Calculated properties

We ran r2SCAN meta-GGA on Zr2CoGa8 (P4/mmm) and found that its N_4d(E_F) of Zr in states/(eV·Zr atom) is 0.49, its N_3d(E_F) of Co in states/(eV·Co atom) is 0.64, its N_4s(E_F) of Ga in states/(eV·Ga atom) is 0.084 and its N_4p(E_F) of Ga in states/(eV·Ga atom) is 0.19.
We ran r2SCAN+rVV10 on BaRu2Sb2 (I4/mmm) and found that its N_5d(E_F) of Ba in states/(eV·Ba atom) is 0.16, its N_4d(E_F) of Ru in states/(eV·Ru atom) is 0.40, its N_5s(E_F) of Sb in states/(eV·Sb atom) is 0.040 and its N_5p(E_F) of Sb in states/(eV·Sb atom) is 0.22.